Calculated properties

We ran DFT-PBEsol on Cl substituting for Te in a sheet of Sc2PTe2 (12.5% Cl) and found that its work function is 5.4 eV.
When BaMgAu2Zn2(10-10) surface (P-3m1) (film thickness 3.9 Å) is calculated with optB88-vdW, the work function is 3.5 eV.
When the (0001) surface of V3N2 (R-3c) (4.7 Å film) is calculated with DFT-PBEsol, the work function is 5.2 eV.
We ran DFT-PBEsol on the (110) surface of Co2NiCu2 (I4mm) (5.2 Å film) and found that its work function is 4.8 eV.
When Nb2Pt(101) surface (I4/mcm) (film thickness 8.0 Å) is calculated with HISS, the work function is 4.3 eV.
We ran DFT (LDA) on a (11-20) film of TiV2C2 (about 7 Å thick (on the ordered crystal's own axes), with Zr for the outermost Ti) (remark: doubtful) and found that its work function is 3.7 eV.
When ZrNb2Mo2(001) surface (Cmcm) (film thickness 7.0 Å) is calculated with HSE03, the work function is 4.7 eV.
When MoCr8(101) surface (I4/mmm) (film thickness 5.4 Å) is calculated with DFT-HSE06, the work function is 4.1 eV.